DFT results

PBEsol predicts that GaAl3N2P2 (space group P3m1) has an elastic stiffness constant C44 of 42.66 GPa, a ν_VRH of 0.304, a hardness (Vickers, empirical estimate) of 7.766 GPa, a longitudinal sound velocity vl (polycrystalline) of 7.475 km/s, a polycrystalline transverse sound velocity of 3.965 km/s and a θD^el of 531.8 K.

GW (G0W0@HSE06) gives a neutral Sb vacancy in ScZn2SbO6 (space group R3) (40-atom cell) a theoretical maximum bandgap in the neighbourhood of the Fermi energy of 2.126 eV.

HSE12s predicts that a (100) slab of Zr₃Cr₂N₅ (space group No. 12) (13.1 Å film) has an average DOS within approximately ±0.2 eV of the Fermi level of 0.144 states/eV per atom, a spin polarization near the Fermi level of -41.16 % and a highest spin magnetic moment among all atomic sites of 3.099 Bohr magnetons.

HSE06 gives the neutral V_W defect (next to 8 W) in Nb₃W₅ (space group No. 229) (32-atom cell, Nb-rich) (remark: doubtful: it includes the strain energy of another functional's geometry) a formation energy E_f of 5.84 eV.

r²SCAN predicts that Ni₃Cu₄ (space group No. 160) has a unit-cell parameter a of 2.492 Å and a unit-cell edge length c of 42.96 Å.

SevenNet-0 (machine-learned potential) predicts that Ti substituting for Pb in PbSe2 (space group I4/mcm) (1 in 8) has a ΔE_sub of -1.36 eV.

SCAN+rVV10 gives rhombohedral silver fulminate (AgNCO) (remark: doubtful: it includes the strain energy of another functional's geometry) a formation energy of 0.35 eV atom⁻¹.

r²SCAN predicts that Mg₄SiGeO₈ (space group No. 26) has an average distance between Ge and its 4 nearest neighbours of 1.760 Å.

r2SCAN+rVV10 gives the neutral V_Fe defect in FeMnAl₂ (space group No. 123) (32-atom cell) (remark: doubtful: it relaxed to a cell whose proportions differ from the given one's by over 8%) an average DOS within approximately ±0.4 eV of the Fermi level of 0.613 states/eV per atom, a spin polarization near the Fermi level of -47.71 %, a total spin moment ms of the cell of 41.02 Bohr magnetons and a highest spin magnetic moment among all atomic sites of 3.480 Bohr magnetons.

PBEsol predicts that a (11-20) slab of Sr₂RhZn (space group No. 160) (6.5 Å film) (remark: doubtful) has an average DOS within approximately ±0.2 eV of the Fermi level of 0.600 states/eV per atom.

PBEsol gives the neutral Bᵢ defect in HfCoAl₂ (space group No. 123) (32-atom cell) an average DOS within approximately ±0.4 eV of the Fermi level of 0.605 states/eV per atom and a highest spin magnetic moment among all atomic sites of 0.254 Bohr magnetons.

HSE06 predicts that a neutral W-on-Te antisite (site 2 of 2) in NbW3Se6Te2 (space group P3m1) (36-atom cell, from the pure elements) (remark: doubtful: it includes the strain energy of another functional's geometry) has a formation energy E_f of 4.35 eV.

sX-LDA predicts that a (11-20) slab of SrPb₂Te₃ (space group No. 164) (4.6 Å film) has an ionization potential of 5.28 eV.

HSE03 gives Sc4O (space group Pm-3m) an average DOS within approximately ±0.4 eV of the Fermi level of 1.261 states/eV per atom.

PBEsol gives Sc₄Ni₃PtSe₁₄ (space group No. 166) a ΔE_mix vs. Fd-3m Sc₂Ni₂Se₇ and Fd-3m Sc₂Pt₂Se₇ of 3.674 meV/atom.

MS-B86bl predicts that TiHfZrTaSe₈ (space group No. 8) has an average DOS within approximately ±0.4 eV of the Fermi level of 0.335 states/eV per atom.

LDA predicts that an atomically thin sheet of Bi₂Sb₂SeSTe₄ has an EA of 4.79 eV.

PBEsol gives a (010)-cut slab of Mg₅CdS₆ (about 11 Å thick ({110} on the underlying cubic axes)) an EA of 3.50 eV.

r²SCAN gives a (11-20) slab of BeZn₂Se₂Te (space group No. 156) (9.9 Å film) an ionization potential of 5.82 eV.

PBEsol gives the neutral Pd_Mg defect (8-fold site) in Mg₃ZrPd₄ (space group No. 123) (32-atom cell) an average DOS within approximately ±0.4 eV of the Fermi level of 0.511 states/eV per atom.

HISS gives the Li_Pd defect in ErPdCu₄ (space group No. 216) (1 in 4) an average DOS within approximately ±0.4 eV of the Fermi level of 0.371 states/eV per atom, a spin polarization near the Fermi level of 6.03 %, a total spin moment ms of the cell of 14.34 Bohr magnetons and a highest spin magnetic moment among all atomic sites of 3.112 Bohr magnetons.

PBEsol+U gives the neutral Caᵢ defect in CaMn₂NAs (space group No. 63) (30-atom cell) a total spin moment ms of the cell of 0.002 Bohr magnetons and a highest spin magnetic moment among all atomic sites of 4.117 Bohr magnetons.

PBEsol gives Bi₄SnSiO₁₀ (space group No. 8) a theoretical VBM–CBM gap of 2.03 eV.

AM05 predicts that the Hg_Ga defect (site 1 of 2) in Cs₃GaP₂ (space group No. 14) (1 in 8) (remark: doubtful: it includes the strain energy of another functional's geometry) has a ΔE_sub of 1.22 eV.

r²SCAN predicts that Sc2C3N6 (space group R-3c) has a theoretical maximum bandgap in the neighbourhood of the Fermi energy of 3.689 eV and a theoretical gap between the highest occupied and lowest unoccupied levels of 3.689 eV.

r²SCAN gives a (010) slab of Pb₆S₂SeTe₃ (space group No. 12) (19.7 Å film) an EA of 3.93 eV.

HSEsol predicts that a (010) slab of GeSiO₄ (space group No. 65) (15.3 Å film) has an ionization potential of 8.94 eV.

SevenNet-0 (machine-learned potential) predicts that a (101) slab of Co₃Si (space group No. 140) (8.0 Å film) (remark: doubtful) has a surface energy per unit area of 1.55 J/m2.

PBEsol predicts that a (110)-cut slab of Y₄PtIn₃ (about 10 Å thick (on the ordered crystal's own axes)) has a work function φ of 3.52 eV.

r²SCAN predicts that a (100) slab of ZrTi₃N₄ (space group No. 139) (4.3 Å film) has a work function φ of 2.40 eV.

HSE06 predicts that a (101) slab of BaAl₂Si₂ (space group No. 139) (8.0 Å film) has an average DOS within approximately ±0.2 eV of the Fermi level of 0.217 states/eV per atom.

MS-B86bl predicts that the (11-20) surface of Sr2PtAl (space group R3m) (8.7 Å film) (remark: doubtful: it includes the strain energy of another functional's geometry) has a surface energy per unit area of 0.61 J/m2.